First-principles data

We ran HSE06 (partly with r2SCAN force constants) + T-matrix and Boltzmann transport on an Ag dopant on a C site (AgC) in 4H-SiC (4H polytype, hexagonal (h) C site, charge +3, no free-carrier scattering, 1e20 defects/cm³, averaged over directions) (remark: the same calculation in r2SCAN missed its lab check on dopants that give free carriers; the defect's scattering is probably a little low; from a small supercell, whose images affect the defect strongly) and found that its 300 K lattice thermal conductivity with phonon MFPs boundary-limited to 20 nm is 24.7 W/(m·K), its 300 K lattice thermal conductivity with phonon MFPs boundary-limited to 100 nm is 53.6 W/(m·K) and its 300 K lattice thermal conductivity with phonon MFPs boundary-limited to 1000 nm is 98.5 W/(m·K).
We ran r²SCAN on an O atom (bonded to 4 In; 2.77 Å from the defect) at an O vacancy (charge +2; the missing O was bonded to 1 In and 2 Ga; nearest metals Ga at 2.3 Å, In at 2.5 Å, Ga at 2.6 Å, In at 3.1 Å and In at 3.6 Å) in amorphous oxide with a metal composition of In:Ga:Zn = 2:1:1 (remark: not checked against measurements; a learned potential made the glass; without the cell's charged background, about 0.2 eV higher per unit of positive charge; with the core hole its sign may differ) and found that its initial-state O 1s core-level shift (CLS) from the mean O binding energy in the defect-free film is 0.03 eV and its initial-state contribution to the O 1s binding energy shift, referenced to the same atom with no defect present is 0.08 eV.
We ran ωB97X-D3(BJ) on gaseous Sn(dmamp) (name: (1-dimethylamino-2-methyl-2-propoxo)tin) and found that its tin–oxygen distance is 2.032 Å, its tin–nitrogen distance is 2.413 Å and its N–Sn–O angle is 78 deg.
We ran r2SCAN-D4/SMD//B3LYP-D4 on the Ge–O bond-breaking reaction in aqueous OH⁻ etching of SiGe oxide, modeled by the Ge(OH)3-OSiH3 cluster (3 further explicit waters, etchant at 1 mol/L, an alternative to the lowest path found, associative path) (remark: this method missed its lab check) and found that its overall free-energy barrier ΔG‡ (25 °C, largest climb from the reactants or any earlier minimum) is 29.8 kJ mol⁻¹.
When an S atom (bonded to H and C, and to 2 Mo of the surface) of intact adsorbed MeSH on bare Mo(110) slab (coverage 0.89 per nm²) is calculated with r2SCAN ΔSCF on r2SCAN+rVV10 geometries (remark: its lab check passed, but had no case like this; at best metastable, as a reacted form is lower), the S 2p3/2 core-level binding energy relative to E_F (calibrated against one experimental peak) is 164.13 eV.
We ran r2SCAN+rVV10 on Ti adatom on free-standing 1L 1H-MoTe2 with one V_Mo point defect (remark: this method missed its lab check) and found that its maximum binding energy over all sites, relative to the free atom (positive = bound) is 9.38 eV, its E_f at the lowest-energy site (μ_Ti = bulk Ti) is -4.50 eV and its energy change from an adatom on the pristine sheet to the most stable site is -7.56 eV.
When the reaction CHCHCHCO* + O* → CCHCHCO* + OH* on Ru(0001) is calculated with r2SCAN+rVV10//rev-vdW-DF2 (remark: the same calculation in rev-vdW-DF2 missed its lab check), the reaction barrier referenced to the separately adsorbed reactants is 1.60 eV.
When a-In-Ga-O (In:Ga = 1:2) containing an O_i defect (at a site where it rests at charge 0 as a peroxide ion, with O bonded to Ga at 2.01 Å, Ga at 2.10 Å, In at 2.45 Å, and O bonded to Ga at 1.94 Å, In at 2.33 Å, Fermi level at the conduction band minimum, against ½O2) is calculated with HSE06 (relaxed in HSE06) (remark: a learned potential made the glass; not checked against measurements, and a related check on crystals missed; one site in one model), the formation energy at charge 0 is 0.89 eV, the formation energy at charge -1 is 0.21 eV and the formation energy at charge -2 is -1.49 eV.
We ran B2GP-PLYP-D3(BJ)//ωB97X-D3(BJ) on the gas-phase dissociative ionization e⁻ + S3 → S2 + S⁺ + 2 e⁻ (parent molecule: trisulfur) (remark: not checked against measurements) and found that its 0 K thermochemical threshold energy is 12.76 eV.
We ran r2SCAN+rVV10 on the etch step (*N)2(*NH)SiF + H2O(g) → (*N)2SiF(OH)···*NH2 (H2O adding across the Si-N back bond (to *NH)) on β-Si3N4(0001) with 6.0 F and 6.0 NH per nm² (1.50 nm² cell) (remark: one edge is a state of the slab's back) and found that its computed thin-slab energy gap before the reaction step, taking surface states into account is 4.59 eV, its computed electronic band gap of the thin slab in the transition structure, with surface states included is 4.61 eV and its computed post-reaction thin-slab bandgap (products adsorbed, surface states included) is 4.60 eV.
We ran r2SCAN with half a core hole on an O atom (neighbours Ga at 1.97 Å (which has 4 O), Zn at 2.03 Å (5 O), In at 2.09 Å (5 O), In at 2.33 Å (4 O); 2.39 Å from the defect) at an O vacancy (charge 0; the missing O was bonded to 1 In, 2 Ga and 1 Zn; nearest metals In at 1.6 Å, Zn at 2.0 Å, Ga at 2.3 Å, Ga at 2.5 Å and Ga at 2.8 Å) in a-InGaZnO4 (remark: such values missed their lab check; a learned potential made the glass) and found that its O K-edge absorption onset shift relative to the same atom without the defect is 0.09 eV and its ΔE_centroid (O K-edge XAS, relative to the same atom without the defect) is 0.49 eV.
When polar orthorhombic (Pca21) HfO2 with Y on 3.12% of the cation sites, Sc on 3.12% of the cation sites and compensating vacancies on 1.56% of the O sites (stress-free, one quasi-random Hf30YScO63 cell, single domain, axis 1 the long one and 3 along the polarization as counted from fluorite) is calculated with r2SCAN+rVV10 (remark: not checked against measurements), the d33 is -2.0 pm/V, the d31 is -2.2 pm/V, the d32 is -1.7 pm/V, the d15 is -2.1 pm/V, the d24 is 6.8 pm/V and the effective d33,f of a film clamped by its substrate, along c is -3.19 pm/V.
We ran GGA-PBEsol on Al/V co-substituted anatase TiO2 with 1 Al and 1 V on the Ti sublattice per 16 f.u. (lowest arrangement found, stress-free, space group P1, the ideal anatase cell's axes a ≤ b) (remark: not checked against measurements; includes local shifts around the defects) and found that its average a-axis polar displacement of titanium atoms is 0.007 Å, its average polar shift of Ti in the b direction is 0.003 Å and its polar displacement parallel to c averaged over titanium sites is 0.007 Å.
We ran ωB97M-V//PBE0-D3(BJ) on the gas-phase reaction In(iPr-amd)3 + H2O → In(OH)(iPr-amd)2 + HiPr-amd (iPr-amd: N,N'-diisopropylacetamidinato) (remark: not checked against measurements; the saddle lies below the separated products; the barrier from the reactants' complex may be much higher) and found that its single-step enthalpy barrier at 298 K from separated reactants is 3.8 kJ mol⁻¹, its ΔG‡ (298 K, 1 bar), one step, relative to separated reactants is 56 kJ mol⁻¹, its ΔG‡ (500 K, 1 bar), one step, relative to separated reactants is 91 kJ mol⁻¹ and its ΔG‡ (700 K, 1 bar), one step, relative to separated reactants is 124 kJ mol⁻¹.
When an O atom (in OH; bonded to H, and to Ir of the surface) of reacted acetic acid (split into C2H3O (on Ir and O) and OH (on Ir)) on Ir(111)-(2×2) with 0.25 ML of O in fcc sites (coverage 0.98 per nm²) is calculated with RPBE ΔSCF on r2SCAN+rVV10 geometries (remark: not checked against measurements; other products may be lower), the ΔBE(O 1s) vs. O bonded to H and C in AcOH(g), bare-surface work function added is -4.91 eV.
We ran PBE0-D3(BJ)//ωB97X-D3(BJ) on the gas-phase dissociative electron attachment e⁻ + Ru(MeCp)H → Ru(MeCp)⁻ + H (remark: not checked against measurements; a ground state's spin is unsure) and found that its 0 K thermochemical threshold energy is 2.61 eV.